CsCl-type GaRh by SOGGA11 (remark: without LO-TO splitting) => maximum zone-center phonon frequency (no LO-TO splitting) 160 cm⁻¹